Simulation summary

the reaction CH3N(CH2)CH3* → CH3N(CH)CH3* + H* on Al/Co-terminated CoAl(110) was studied in harmonic transition-state theory on RPBE//rev-vdW-DF2, where its log10 of the forward rate constant in s⁻¹ (200 °C) equals 11.4, its log10 of the forward rate constant in s⁻¹ (300 °C) equals 11.7, its log10 of the forward rate constant in s⁻¹ (400 °C) equals 12.0 and its log10 of the backward rate constant in s⁻¹ (300 °C, per site at unit coverages) equals 7.7. oxygen vacancy in TaN(001)/amorphous SiO2/TaN(001) capacitor stack with 4.0 nm⁻² of additional oxygen (in a-SiO2, 9.9 Å from the outermost atomic plane of the electrode at interface 2, coordinated by 2 Si, 8.0×10¹³ cm⁻²) was studied in LAK (remark: one site in one model; in the electrode's N vacancy, the O ends in a void beside the site; not checked against measurements), where its scavenging energy to move this site's O into the electrode (negative if favourable) (between the electrode's inner atoms) equals 3.58 eV and its scavenging energy to move this site's O into the electrode (negative if favourable) (in a vacancy of N that the electrode already has) equals 3.89 eV.